Within r²SCAN+rVV10 with HSE06 band edges, the tetragonal Cu2CdSnS4(001)/cubic RbI(100) heterointerface is found to have a valence band step from RbI to Cu2CdSnS4 of 0.95 eV and a conduction band step from RbI to Cu2CdSnS4 of -2.59 eV.
Within r²SCAN+rVV10 with HSE06 band edges, I-42d AgGaTe2(103) on I-42d CuAlTe2(103), fit 2 (remark: not checked against measurements) is found to have a valence band step from CuAlTe2 to AgGaTe2 of 0.14 eV and a conduction band step from CuAlTe2 to AgGaTe2 of -0.91 eV.
Within r²SCAN+rVV10 with HSE06 band edges, the cubic CrN(100)/rhombohedral GeTe(11-20) heterointerface is found to have a valence band step from GeTe to CrN of -0.56 eV and a conduction band step from GeTe to CrN of 0.36 eV.
the cubic AlP(110)/trigonal GeO2(10-10) heterointerface was studied in r²SCAN+rVV10 with HSE06 band edges, where its valence band step from GeO2 to AlP equals 2.64 eV and its conduction band step from GeO2 to AlP equals -0.53 eV.